Computed values

Formula, Symmetry, System, Method, Result
triclinic Cd₂Zn₅Te₇, #1, "Hg(Zn) (site 2 of 5), site fraction 1/10", DFT (r2SCAN), a 4.425 Å; b-axis lattice constant 7.671 Å; lattice parameter c 13.34 Å; mean dopant-site bond length (CN = 4) 2.824 Å; ΔV_atom/V_atom 1.594 %
tetragonal Ti₄Pt₄GeSi₃, #121, "As(Si) (site 2 of 2), site fraction 1/6", DFT (r2SCAN), a 5.903 Å; lattice parameter c 11.79 Å; mean dopant-site bond length (CN = 4) 2.589 Å; ΔV_atom/V_atom 0.717 %
monoclinic VOF₂, #9, "Al(V), site fraction 1/8", DFT-PBEsol, a 9.007 Å; b-axis lattice constant 5.263 Å; lattice parameter c 5.263 Å; mean shortest interatomic distance from the doping site 1.824 Å; ΔV_atom/V_atom -2.094 %
cubic Cs₂VBr₆, #225, -, DFT (r2SCAN), a 10.75 Å
orthorhombic B₃Si, #74, "Li(B) (site 2 of 4), site fraction 1/48", DFT (r2SCAN), a 8.336 Å; b-axis lattice constant 12.70 Å; lattice parameter c 6.203 Å; mean dopant-site bond length (CN = 6) 2.298 Å; ΔV_atom/V_atom 0.753 %
La4AsTe3, R-3m, -, DFT (r2SCAN), a 4.507 Å; lattice parameter c 45.13 Å
monoclinic LaTi₃O₇, #11, -, DFT (r2SCAN), a 6.483 Å; b-axis lattice constant 3.900 Å; lattice parameter c 10.36 Å
orthorhombic PdSn₅, #69, "Co(Pd), site fraction 1/4", DFT (r2SCAN), a 9.268 Å; b-axis lattice constant 9.237 Å; lattice parameter c 14.12 Å; mean dopant-site bond length (CN = 8) 2.693 Å; ΔV_atom/V_atom -0.854 %